reaction Ru(cymene)(chd)* → Ru(cyclo[CH2CHCHCHCHCH])(cymene)* + H* on Ru(10-11), chd: 1,3-cyclohexadiene, cymene: p-cymene / rev-vdW-DF2 (remark: this method missed its lab check; a lower path, on which other bonds change too, may exist) / activation energy from the adsorbed reactant: 0.72 eV / TS energy vs. gas-phase reactant: -1.27 eV
free pair of neutral calcium and thallium atoms, collision: head-on, energy: CM frame, electronic state: lowest found / scalar-relativistic MP2 (remark: not checked against measurements) / distance of closest approach at 300 eV: 0.885 Å / distance of closest approach at 1000 eV: 0.643 Å / distance of closest approach at 3000 eV: 0.4522 Å